DFT results

According to PET-OMat-S (machine-learned potential), Ba2CuAu (space group R3m) has a Hill-averaged shear modulus GH of 6.54 GPa, an isotropic Young's modulus in the Voigt–Reuss–Hill (VRH) scheme of 16.01 GPa, an elastic stiffness constant C11 of 41.99 GPa, an elastic stiffness constant C12 of 16.37 GPa, an elastic stiffness constant C13 of 1.44 GPa and an elastic stiffness constant C33 of 5.75 GPa.
At the PET-OMAD-S (machine-learned potential) level, CGe3Si (space group Imm2) shows a Hill-averaged shear modulus GH of 56.57 GPa, an isotropic Young's modulus in the Voigt–Reuss–Hill (VRH) scheme of 142.6 GPa, a νH of 0.261, a Vickers hardness (empirical model) of 8.542 GPa, a longitudinal wave speed cL in a polycrystal of 5.963 km/s and an isotropic aggregate VS of 3.393 km/s.
According to PET-OMat-S (machine-learned potential), Ga7P4As2Sb (space group R3m) has a Hill-averaged shear modulus GH of 39.12 GPa, an isotropic Young's modulus in the Voigt–Reuss–Hill (VRH) scheme of 97.31 GPa, an elastic stiffness constant C11 of 119.5 GPa, an elastic stiffness constant C12 of 36.03 GPa, an elastic stiffness constant C13 of 31.44 GPa and an elastic stiffness constant C33 of 132.8 GPa.
At the PET-OMat-S (machine-learned potential) level, intermetallic Ti5Rh3 (space group P4/mmm) shows a Hill-averaged shear modulus GH of 52.21 GPa, an isotropic Young's modulus in the Voigt–Reuss–Hill (VRH) scheme of 141.1 GPa, an elastic stiffness constant C11 of 201.4 GPa, an elastic stiffness constant C12 of 158.6 GPa, an elastic stiffness constant C13 of 120.9 GPa and an elastic stiffness constant C33 of 221.1 GPa.
At the SevenNet-l3i5 (machine-learned potential) level, CsIBr6 (space group R-3m) shows a Hill-averaged shear modulus GH of 3.03 GPa, an isotropic Young's modulus in the Voigt–Reuss–Hill (VRH) scheme of 7.94 GPa, an elastic stiffness constant C11 of 7.95 GPa, an elastic stiffness constant C12 of 4.57 GPa, an elastic stiffness constant C13 of 5.73 GPa and an elastic stiffness constant C33 of 21.37 GPa.
According to DFT-PBEsol, Al2STeSe (space group Cc) has a Hill-averaged shear modulus GH of 18.33 GPa, an isotropic Young's modulus in the Voigt–Reuss–Hill (VRH) scheme of 45.24 GPa, a max. Γ phonon freq. (computed cell) of 465.6 1/cm, a mixing enthalpy with respect to Imm2 Al2SSe2 and Imm2 Al2STe2 of 8.047 meV per atom, a νH of 0.234 and a longitudinal wave speed cL in a polycrystal of 3.757 km/s.
At the PET-MAD-S 1.6 (machine-learned potential) level, the lanthanum platinum phosphide LaPtP (space group I41md) shows a Hill-averaged shear modulus GH of 39.21 GPa, an isotropic Young's modulus in the Voigt–Reuss–Hill (VRH) scheme of 103.8 GPa, an elastic stiffness constant C11 of 145.9 GPa, an elastic stiffness constant C12 of 67.04 GPa, an elastic stiffness constant C13 of 72.95 GPa and an elastic stiffness constant C33 of 164.9 GPa.
At the DFT (LDA) level, the thallium gallium aluminum antimonide TlGa4AlSb6 (space group P3m1) shows a Hill-averaged shear modulus GH of 27.85 GPa, an isotropic Young's modulus in the Voigt–Reuss–Hill (VRH) scheme of 70.93 GPa, an elastic stiffness constant C11 of 92.33 GPa, an elastic stiffness constant C12 of 34.20 GPa, an elastic stiffness constant C13 of 29.08 GPa and an elastic stiffness constant C33 of 100.7 GPa.
At the DFT-r2SCAN level, MgAs2O6 (space group P-31m) shows a Hill-averaged shear modulus GH of 92.92 GPa, an isotropic Young's modulus in the Voigt–Reuss–Hill (VRH) scheme of 232.5 GPa, an elastic stiffness constant C11 of 390.5 GPa, an elastic stiffness constant C12 of 147.0 GPa and an elastic stiffness constant C13 of 58.46 GPa.
According to PET-OMat-S (machine-learned potential), CsH2SI (space group Pmma) (remark: doubtful: it relaxed to a cell whose proportions differ from the given one's by over 8%) has a Hill-averaged shear modulus GH of 1.95 GPa, an isotropic Young's modulus in the Voigt–Reuss–Hill (VRH) scheme of 5.30 GPa, a νH of 0.358, a longitudinal wave speed cL in a polycrystal of 1.866 km/s, an isotropic aggregate VS of 0.877 km/s and an elastic Debye temperature θD of 87.05 K.
At the SevenNet-0 (machine-learned potential) level, the zirconium manganese oxide ZrMn2O6 (space group P-31m) (remark: not the ground state) shows a Hill-averaged shear modulus GH of 81.10 GPa, an isotropic Young's modulus in the Voigt–Reuss–Hill (VRH) scheme of 217.5 GPa, an elastic stiffness constant C11 of 345.0 GPa, an elastic stiffness constant C12 of 174.8 GPa, an elastic stiffness constant C13 of 184.9 GPa and an elastic stiffness constant C33 of 278.3 GPa.
According to EAM (force field), intermetallic CoNiAl5 (space group Cm) has a Hill-averaged shear modulus GH of 36.79 GPa, an isotropic Young's modulus in the Voigt–Reuss–Hill (VRH) scheme of 96.78 GPa, a νH of 0.316, a longitudinal wave speed cL in a polycrystal of 5.854 km/s, an isotropic aggregate VS of 3.040 km/s and an elastic Debye temperature θD of 410.3 K.